Calculated properties

Compound	System	Functional	Remark	Energy relative to the rutile phase [meV per formula unit]
α-PbO2-type TiO2 supercell (12 formula units) containing 2 Lu on the Ti sublattice and 1 oxygen vacancy	minimum-energy configuration among those examined, at zero applied stress	r2SCAN+rVV10	this method missed its lab check; the rutile cell can't hold a distortion that may lower it; the α-PbO2-type cell is partly reconstructed; these methods wrongly put other TiO2 phases below rutile; the α-PbO2-type cell's phonons weren't tested	-60.7
α-PbO2-type TiO2 with 2 Ga for Ti and 1 W for Ti in 8 formula units	lowest arrangement found, stress-free	DFT-LDA	the same calculation in r2SCAN+rVV10 missed its lab check; these methods wrongly put other TiO2 phases below rutile; the α-PbO2-type cell's phonons weren't tested	-37.5
anatase TiO2 co-doped with 1 Sr on Ti and 2 F on O sites per 16 formula units	minimum-energy configuration among those examined, at zero applied stress	r2SCAN+rVV10	this method missed its lab check; the rutile cell can't hold a distortion that may lower it; these methods wrongly put other TiO2 phases below rutile	-60.6
brookite TiO2 supercell of 8 formula units with 2 Ti replaced by La and 1 O removed	minimum-energy configuration among those examined, at zero applied stress	r2SCAN+rVV10	this method missed its lab check; the rutile cell is probably only metastable; the rutile cell is partly reconstructed; the brookite cell is probably only metastable; the brookite cell is partly reconstructed; these methods wrongly put other TiO2 phases below rutile; the brookite cell's phonons weren't tested	-152.0
α-PbO2-type TiO2 with 1 B for Ti and 1 Ta for Ti in 8 formula units	lowest arrangement found, stress-free	DFT-LDA	the same calculation in r2SCAN+rVV10 missed its lab check; these methods wrongly put other TiO2 phases below rutile; the α-PbO2-type cell's phonons weren't tested	-1.7
α-PbO2-type TiO2 with 1 Be and 2 Ta both substituting for Ti per 16 formula units	minimum-energy configuration among those examined, at zero applied stress	DFT-LDA	the same calculation in r2SCAN+rVV10 missed its lab check; the rutile cell is partly reconstructed; the rutile cell can't hold a distortion that may lower it; the α-PbO2-type cell is partly reconstructed; these methods wrongly put other TiO2 phases below rutile; the α-PbO2-type cell's phonons weren't tested	-12.9
anatase TiO2:Ga,H (1 Ga replacing Ti, 1 interstitial H, 8-formula-unit cell)	minimum-energy configuration among those examined, at zero applied stress	r2SCAN+rVV10	this method missed its lab check; these methods wrongly put other TiO2 phases below rutile	36.1
α-PbO2-type TiO2 with 1 Zn and 2 Ta both substituting for Ti per 8 formula units	minimum-energy configuration among those examined, at zero applied stress	HSE06 on r2SCAN+rVV10 geometries	the same calculation in r2SCAN+rVV10 missed its lab check; these methods wrongly put other TiO2 phases below rutile; the α-PbO2-type cell's phonons weren't tested	-11.4
anatase TiO2:Bi,H (1 Bi replacing Ti, 1 interstitial H, 8-formula-unit cell)	minimum-energy configuration among those examined, at zero applied stress	DFT-LDA	the same calculation in r2SCAN+rVV10 missed its lab check; these methods wrongly put other TiO2 phases below rutile	-35.1
anatase TiO2:Ga,H (2 Ga replacing Ti, 2 interstitial H, 8-formula-unit cell)	minimum-energy configuration among those examined, at zero applied stress	DFT-LDA	the same calculation in r2SCAN+rVV10 missed its lab check; these methods wrongly put other TiO2 phases below rutile	24.3
brookite TiO2:Hf (5 Hf_Ti in 8 f.u.)	single SQS, relaxed to zero stress	r2SCAN+rVV10	this method missed its lab check; these methods wrongly put other TiO2 phases below rutile; the brookite cell's phonons weren't tested	0.0
anatase TiO2 with 1 Sc for Ti and 1 interstitial H in 8 formula units	lowest arrangement found, stress-free	r2SCAN+rVV10	this method missed its lab check; these methods wrongly put other TiO2 phases below rutile	23.3
α-PbO2-type TiO2 with 1 Ga and 1 V both substituting for Ti per 8 formula units	minimum-energy configuration among those examined, at zero applied stress	DFT-LDA	the same calculation in r2SCAN+rVV10 missed its lab check; these methods wrongly put other TiO2 phases below rutile; the α-PbO2-type cell's phonons weren't tested	-42.0
anatase TiO2:Y,Li (1 Y replacing Ti, 1 interstitial Li, 8-formula-unit cell)	minimum-energy configuration among those examined, at zero applied stress	r2SCAN+rVV10	this method missed its lab check; these methods wrongly put other TiO2 phases below rutile	-30.0
anatase TiO2:Er (2 Er replacing Ti, 1 O vacancy, 8-formula-unit cell)	minimum-energy configuration among those examined, at zero applied stress	GGA-PBEsol	the same calculation in r2SCAN+rVV10 missed its lab check; the anatase cell is probably only metastable; the anatase cell is partly reconstructed; these methods wrongly put other TiO2 phases below rutile	-81.8
aluminum-doped TiO2 anatase (4 Al in place of titanium and 2 vacant oxygen sites in 16 formula units)	minimum-energy configuration among those examined, at zero applied stress	HSE06 on r2SCAN+rVV10 geometries	the same calculation in r2SCAN+rVV10 missed its lab check; a lower form of the anatase cell exists; these methods wrongly put other TiO2 phases below rutile	-48.4